Calculated properties

With DFT-r2SCAN, we obtain for O interstitial in amorphous InGaZnO4 (cooling rate 270 K/ps) (at a site where it rests at charge 0 as a peroxide ion, with O bonded to In at 2.17 Å, In at 2.23 Å, In at 2.24 Å, and O bonded to Ga at 1.90 Å, In at 2.25 Å, Fermi level at the conduction band minimum, against ½O2) (remark: a learned potential made the glass; not checked against measurements, and a related check on crystals missed; a single hole may be bound too weakly; one site in one model; a lower form of another sort isn't counted) an energy of formation for charge state -1 of 0.28 eV. Calculations on HCO on the Al/Ir-terminated (110) surface of IrAl with rev-vdW-DF2 (remark: this method missed its lab check) yield a formation energy relative to CH4(g), H2O(g) and H2(g) of 1.05 eV. With r2SCAN+rVV10//rev-vdW-DF2, we obtain for adsorbed Mo(CO)2 on Mo(321) (remark: the same calculation in rev-vdW-DF2 missed its lab check) a ΔE_form (ref. Mo(s), CH4(g), H2O(g), H2(g)) of 1.25 eV. With HSE06 (relaxed in HSE06), we obtain for interstitial O in amorphous In-Ga-O with an In/Ga atomic ratio of 1/2 (peroxide configuration when the defect charge is 0, one O coordinated to Ga at 1.90 and 2.05 Å, the other to Ga at 1.97 and 2.01 Å, Fermi energy at the conduction band edge, relative to ½O2) (remark: a learned potential made the glass; not checked against measurements, and a related check on crystals missed; one site in one model; includes a lasting rearrangement of the glass) an energy of formation for charge state 0 of 1.30 eV. With optB88-vdW//rev-vdW-DF2, we obtain for adsorbed CF2C(O)CC(CF3)O on Rh(211) (remark: the same calculation in rev-vdW-DF2 missed its lab check) an E_f (vs. H2O(g), CH4(g), HF(g), H2(g)) of 8.18 eV. With HISS, we obtain for an interstitial O2 molecule in amorphous Ga2O3 (at a site beside a void where it rests at charge 0 as a triplet O2 molecule, with O bonded to no metal, and O bonded to no metal, Fermi level at the conduction band minimum, against O2 gas) (remark: a learned potential made the glass; not checked against measurements, and a related check on crystals missed; without dispersion; one site in one model) an energy of formation for charge state 0 of 0.54 eV, an energy of formation for charge state -1 of -0.82 eV and an energy of formation for charge state -2 of -2.19 eV. Calculations on an oxygen vacancy close to the interface between amorphous Al2O3 and (-201) β-Ga2O3 (2.6 Å into the amorphous Al2O3 from interface 2, at a site bonded to 3 Al, Fermi level at the VBM of β-Ga2O3, against O2 molecules) with HISS (remark: one site in one model; includes a wider rearrangement of the stack; not converged with the cell's size; a lower structure may be missing; not checked against measurements) yield a formation energy for a defect charge of +2 of -2.54 eV. Calculations on the Ni(CO)2 adsorbate on a Ni/Si-terminated NiSi(010) slab (bulk axes b < a < c) with r2SCAN+rVV10//rev-vdW-DF2 (remark: the same calculation in rev-vdW-DF2 missed its lab check) yield a ΔE_form (ref. Ni(s), CH4(g), H2O(g), H2(g)) of 2.79 eV. With HISS, we obtain for interstitial chlorine in amorphous In2O3 (site where it relaxes to chloride at q = -1, with Cl–In bonds of 2.56 and 2.97 Å, Fermi level at the CBM, referenced to ½Cl2) (remark: a learned potential made the glass; not checked against measurements; one site in one model) an energy of formation for charge state -1 of -0.85 eV. With rev-vdW-DF2, we obtain for Mo(cyclo[CCHCHCHCH])Cp adsorbed on Si-terminated hexagonal MoSi2(10-11) (remark: this method missed its lab check) a formation energy with Mo(s), CH4(g) and H2(g) as reference states of 9.80 eV. With RPBE, we obtain for an isolated Al adatom on an (331)-oriented fcc Al surface (bulk-terminated surface) (remark: not checked against measurements) a ΔEf (bulk reference) of 0.21 eV. Calculations on SiCl2F adsorbed on Si-terminated C54-TiSi2(111) with rev-vdW-DF2 (remark: this method missed its lab check) yield an E_f (vs. HF(g), SiH4(g), HCl(g), H2(g)) of -3.61 eV. With r2SCAN+rVV10//rev-vdW-DF2, we obtain for Ru(C2H5)(CO)2 adsorbed on Ru(10-11) (remark: the same calculation in rev-vdW-DF2 missed its lab check; some starts fell apart, so it may be short-lived) a ΔE_form (ref. Ru(s), CH4(g), H2O(g), H2(g)) of 2.99 eV. With r2SCAN+rVV10//rev-vdW-DF2, we obtain for Mo(cyclo[CCHCHCHCH])Cp adsorbed on Mo/N-terminated β-Mo2N(001) (remark: the same calculation in rev-vdW-DF2 missed its lab check) a formation energy with Mo(s), CH4(g) and H2(g) as reference states of 9.96 eV. Calculations on SiH2OCH(CH2N(CH3)2)(CH3)(ad) on the nickel (111) crystal face with rev-vdW-DF2 (remark: this method missed its lab check) yield a formation energy with gas-phase CH4, NH3, H2O, SiH4 and H2 molecules as reference of 1.54 eV. With DD-PBE0, we obtain for one added water molecule (whole or as two hydroxyls) in amorphous Ga-Zn oxide (Ga:Zn = 2:1) (at a site beside a void where it rests at charge 0 as two hydroxyls, with O bonded to Zn at 2.03 Å, Zn at 2.10 Å, Zn at 2.11 Å, and O bonded to Ga at 1.88 Å, Zn at 2.09 Å, Fermi level at the conduction band minimum, against water vapour) (remark: a learned potential made the glass; not checked against measurements, and a related check on crystals missed; without dispersion; one site in one model) an energy of formation for charge state 0 of -0.61 eV. With rev-vdW-DF2, we obtain for SiH2N(CH3)2 on Ni-terminated delta-Ni2Si(100) (axes b < a < c) (remark: this method missed its lab check) an E_f (vs. CH4(g), NH3(g), SiH4(g), H2(g)) of -0.81 eV. Calculations on adsorbed AlCl2 on Cu(111) with optB88-vdW//rev-vdW-DF2 (remark: the same calculation in rev-vdW-DF2 missed its lab check) yield a formation energy with Al(s), HCl(g) and H2(g) as reference states of -3.29 eV. Calculations on interstitial O in amorphous In-Ga-Zn oxide (In:Ga:Zn = 2:3:1) (at a site where it rests at charge 0 as a peroxide ion, with O bonded to In at 2.16 Å, In at 2.26 Å, and O bonded to In at 2.16 Å, In at 2.24 Å, Fermi level at the conduction band minimum, against ½O2) with DFT-r2SCAN (remark: a learned potential made the glass; not checked against measurements, and a related check on crystals missed; one site in one model) yield an energy of formation for charge state 0 of 0.90 eV and an energy of formation for charge state -2 of -1.51 eV. With HISS, we obtain for N_O in amorphous In-Ga-Zn-O (In:Ga:Zn = 2:1:2) (host O site with Ga/Zn/Zn/In neighbours originally at 1.94/1.98/1.99/2.22 Å, EF at CB minimum, w.r.t. ½N2 and ½O2) (remark: a learned potential made the glass; not checked against measurements, and a related check on crystals missed; one site in one model) an energy of formation for charge state -1 of 3.81 eV. Calculations on CH2 adsorbed on the CH3-precovered Al-terminated θ-CuAl2(001) surface (4.1 CH3/nm²) (1.46 nm² of surface per periodic cell) with r2SCAN+rVV10//rev-vdW-DF2 (remark: the same calculation in rev-vdW-DF2 missed its lab check on clean surfaces; the surface itself rearranges) yield a formation energy referenced to gas-phase CH4 and H2 of 0.08 eV and an adsorption energy penalty vs. the clean surface (positive = weaker binding) of -0.08 eV. With DFT-HSE06, we obtain for F on O's site in amorphous In-Ga-Zn oxide (In:Ga:Zn = 1:3:2) (at an O site originally bonded to Ga at 1.82 Å, Ga at 1.88 Å, Zn at 1.94 Å, Fermi level at the conduction band minimum, against ½F2 and ½O2) (remark: a learned potential made the glass; not checked against measurements; one site in one model) an energy of formation for charge state +1 of -0.30 eV. With optB88-vdW//rev-vdW-DF2, we obtain for CHNH on the Al/Co-terminated (110) surface of CoAl (remark: the same calculation in rev-vdW-DF2 missed its lab check) a formation energy relative to CH4(g), NH3(g) and H2(g) of 0.65 eV. Calculations on Ta(C2H5)Cl4 adsorbed on Al-terminated Al3Ta(110) with RPBE//rev-vdW-DF2 (remark: the same calculation in rev-vdW-DF2 missed its lab check) yield a ΔE_form (ref. Ta(s), CH4(g), HCl(g), H2(g)) of -1.85 eV. Calculations on the Al(CH3) adsorbate on the NiAl(110) slab with mixed Al–Ni termination and a pre-existing adlayer of 6.4 CH units per nm² (0.94 nm² of surface per periodic cell) with RPBE//rev-vdW-DF2 (remark: the same calculation in rev-vdW-DF2 missed its lab check on clean surfaces; the layer has a lower arrangement that the search missed) yield a formation energy with Al(s), CH4(g) and H2(g) as reference states of -0.24 eV and an adsorption energy penalty vs. the clean surface (positive = weaker binding) of -0.19 eV. Calculations on CH2OH adsorbed on Co/Si-terminated CoSi2(110) with optB88-vdW//rev-vdW-DF2 (remark: the same calculation in rev-vdW-DF2 missed its lab check) yield a formation energy relative to CH4(g), H2O(g) and H2(g) of 0.73 eV. Calculations on AlHBr on the Al/Sc-terminated (111) surface of Al3Sc with RPBE//rev-vdW-DF2 (remark: the same calculation in rev-vdW-DF2 missed its lab check) yield a ΔE_form with Al(s) and HBr(g) as reference states of -1.58 eV. Calculations on Si-terminated PtSi(011) slab (axes b < a < c) carrying adsorbed CH2CC with rev-vdW-DF2 (remark: this method missed its lab check) yield a formation energy referenced to gas-phase CH4 and H2 of 4.12 eV. Calculations on near-interface O vacancy in Si4O5N2/Si(001) (4.7 Å from interface 1 on the amorphous Si4O5N2 side, bonded to 2 Si atoms, EF at the valence-band top of Si, relative to molecular O2) with HISS (remark: one site in one model; the defect moves or rebonds away from this site; probably a metastable form; not converged with the cell's size; not checked against measurements) yield a formation energy for a defect charge of +2 of 6.29 eV. With DD-PBE0, we obtain for N_O in amorphous In-Ga-Zn-O (In:Ga:Zn = 4:2:3) (O site, d(In–O) = 2.05, 2.10, 2.11 Å in the defect-free cell, EF = E_CBM, chemical potentials from ½N2 and ½O2) (remark: a learned potential made the glass; not checked against measurements, and a related check on crystals missed; a single hole may be bound too weakly; one site in one model) an energy of formation for charge state 0 of 4.48 eV. With DD-PBE0, we obtain for an interstitial N2 molecule in amorphous In-Ga-Zn oxide (In:Ga:Zn = 3:1:2) (at a site beside a void where it rests at charge 0 as an N2 molecule, with N bonded to Zn at 2.48 Å, and N bonded to no metal, Fermi level at the conduction band minimum, against N2 gas) (remark: a learned potential made the glass; not checked against measurements; without dispersion; one site in one model; includes a lasting rearrangement of the glass) an energy of formation for charge state 0 of 2.01 eV. With optB88-vdW//rev-vdW-DF2, we obtain for Ru(CO)2/RuAl(100) (Al-terminated) (remark: the same calculation in rev-vdW-DF2 missed its lab check) a ΔE_form (ref. Ru(s), CH4(g), H2O(g), H2(g)) of 2.16 eV.